aqueous-phase [Sn(C2H8N2)(C2H9N2)(OH)]2+, seesaw, singlet, ligand bound by 3 amine N, protonated at amine N; ligand, in any protonation state: ethylenediamine by B3LYP-D4/C-PCM with 12 explicit outer waters -> avg. d(Sn–N_amine) 2.455 angstrom, mean bond length ⟨Sn–OH⟩ 2.122 angstrom, n_HB donated to outer-shell waters 5, number of hydrogen bonds accepted from outer-sphere water molecules 1
diffusion of the pair of substitutional Cl and a vacancy on Si sites along the (101) twin boundary in C54 TiSi2, lattice parameters labelled so that a < b < c by DFT (r2SCAN) (remark: not checked against measurements) -> diffusion barrier along [010] 2.54 eV, diffusion barrier along [-101] 2.48 eV, minimum migration barrier over directions, relative to the bulk value 1.32 eV, migration barrier in the easiest direction minus the bulk's, plus the segregation energy -0.12 eV
the transition state for diffusion of O into the Si/Ti-terminated Ti5Si3(0001) surface, the most weakly bound atom of an adsorbed layer of 10.4 O atoms/nm² (5 per cell), with the others left on the surface, between its most stable site up to 2.15 Å deep and that 2.15 to 4.3 Å deep by rev-vdW-DF2 -> maximum host displacement Δr_max due to all O atoms in the cell 0.54 angstrom, energy cost of the host-lattice distortion caused by all O atoms in the cell together 1.69 eV
4H-SiC (P63mc), Si on C's site next to interstitial O, 4H polytype, charge -1, spin 1/2, on the hexagonal site of C, about Cs symmetry, nucleus: Si with 1 O at 1.82 Å and 4 Si at 2.15 to 2.24 Å, part of the defect and with the most spin by DD-PBE0 on HSE06 geometries (remark: this charge is never the stable one; the isotropic part lacks core polarization) -> isotropic HFCC of ²⁹Si -75.3 MHz, ²⁹Si dipolar hyperfine coupling T (A∥ = a_iso + 2T) -17.6 MHz
the aqueous cleavage of the Si-O bond of Si(OSiH3)F2-OSiH3 (a cluster model of SiO2) by OH⁻, 1 further explicit water, etchant at 1 mol/L, associative path by B3LYP-D4/C-PCM (remark: this method missed its lab check; with so few waters the barrier may be far off) -> Gibbs free energy increase at 25 °C between the two points that define the ωB97M-V barrier 61.3 kJ mol⁻¹
the gas-phase protolysis SiHCl3 + HBr → SiHBrCl2 + HCl by transition-state theory with Eckart tunneling on CCSD(T)//ωB97X-D3(BJ) (remark: the same calculation in ωB97M-V missed its lab check on rates; its basis overbinds saddles with such heavy atoms, so the barrier is probably too low) -> log₁₀ of the rate coefficient in cm³ molecule⁻¹ s⁻¹ at 100 °C in the high-pressure limit -36.2, log₁₀ of the rate coefficient in cm³ molecule⁻¹ s⁻¹ at 200 °C in the high-pressure limit -31.3, log₁₀ of the rate coefficient in cm³ molecule⁻¹ s⁻¹ at 300 °C in the high-pressure limit -28.0, log₁₀ of the rate coefficient in cm³ molecule⁻¹ s⁻¹ at 400 °C in the high-pressure limit -25.7
the reaction Mo(N(CH3)2)4* → Mo(N(CH3)2)3* + N(CH3)2* on Mo(321) precovered with 5.4 CH3 per nm², 1.67 nm² cell by optB88-vdW//rev-vdW-DF2 (remark: the same calculation in rev-vdW-DF2 missed its lab check on clean surfaces' barriers; the layer rearranges into a higher form than its reference, and a lower one may exist; the search may have missed a lower arrangement of the layer) -> activation energy from the adsorbed reactant 0.10 eV, E_TS − E(gas-phase reactant) -2.13 eV
Si3H8* → SiH3SiH2SiH2* + H* on the Si-terminated tetragonal MoSi2(112) surface with 9.7 CO/nm² preadsorbed, in-plane cell area 1.24 nm² by rev-vdW-DF2 (remark: this method missed its lab check on clean surfaces' barriers; the layer has a lower arrangement that the search missed; the surface itself rearranges; counts from the reactant's rearranged layer; the top may be too high, as its layer is in a higher form than the reactant's; may include a further rebuilding of the surface; any barrier to entering the layer is left out; the top lies below the separated reactants or products) -> E_TS − E(gas-phase reactant) 0.22 eV
SiH3N(CH3)2 adsorbed on Ni/Si-terminated NiSi(111) precovered with 6.9 Cl per nm², 1.16 nm² cell by optB88-vdW//rev-vdW-DF2 (remark: the same calculation in rev-vdW-DF2 missed its lab check on clean surfaces) -> chemisorption or physisorption energy (negative if bound) -0.81 eV
gas-phase protolysis Ti(CH3)2Cp2 + HCOOH → Ti(HCOO)(CH3)Cp2 + CH4 by PBE0-D3(BJ)//ωB97X-D3(BJ) (remark: the same calculation in ωB97M-V missed its lab check on transition metals' reaction enthalpies) -> ΔH_rxn at 298 K -162.0 kJ mol⁻¹
CH2NH* dissociation into CH2* + NH* on the silicon-terminated (210) surface of HfSi (b < c < a setting) by harmonic transition-state theory on RPBE//rev-vdW-DF2 -> log10(k_1/s⁻¹), forward step, T = 200 °C 0.2, log10(k_1/s⁻¹), forward step, T = 300 °C 2.6, log10(k_1/s⁻¹), forward step, T = 400 °C 4.3, log10 of the reverse rate constant in s⁻¹ at 300 °C, per site at unit coverages -6.8, log10 of the fraction of gas-phase collisions with the surface that lead to reaction at 300 °C -6.6
GaF3(01-12) at its fivefold site, ligand transfer F* + Ga(CH3)3 → CH3* + GaF(CH3)2, which hands CH3 to a top Ga atom (originally bonded to 5 F), 2.01 nm² cell by rev-vdW-DF2//r2SCAN+rVV10 (remark: not checked against measurements) -> lowest bound-state energy found, referenced to the separated reactants -2.35 eV, reaction energy from the most stable bound state found to the separated products 2.40 eV